Computed values

compound	space group	method	mean Bader basin volume (Y) [Å³]	mean Bader basin volume (Mg) [Å³]	mean Bader basin volume (Pt) [Å³]	mean Bader basin volume (In) [Å³]
orthorhombic In1 Mg2 Pt3 Y3	Amm2	r2SCAN	16.0	6.9	36.0	22.9